DFT results

1. C₅H₆N₁₀O (space group #2): r2SCAN+rVV10 hole effective mass m_h* at 20° to the [11̄1̄] axis 39 m_0
2. PtBa₄As (space group #140): DFT (r2SCAN) ρλ along the worst axis 79.5 ×10⁻¹⁶ Ω m², current spin polarisation P -6 %
3. Fe₂Sb₃Te (space group #6): DFT (r2SCAN) saturation magnetization 0.006 T, electron spin polarisation at ε_F -23 %
4. NpAcK₂O₆ (space group #14): hybrid DFT (HSE06) calculated E_g^dir 3.04 eV, calculated E_g^SOC 2.47 eV, calculated SOC-corrected minimum direct gap 2.52 eV
5. ordered W₀.₂₅Mo₀.₇₅Fe₂ (space group #160): DFT (r2SCAN) total magnetic moment per atom 1.75 μ_B/atom
6. AuSb₂As (space group #8): DFT (r2SCAN) cell volume per atom 24.1 Å^3/atom
7. PtHf₆As₂ (space group #189): DFT (r2SCAN) ρλ along the worst axis 50.9 ×10⁻¹⁶ Ω m²
8. BiYO₄ (space group #14): DFT (r2SCAN) K/G 2.22, P-wave velocity V_P 5.21 km s⁻¹, shear sound velocity 2.76 km s⁻¹, Debye velocity 3.09 km s⁻¹, Debye temp. 387 K, minimum lattice thermal conductivity 1.1 W/mK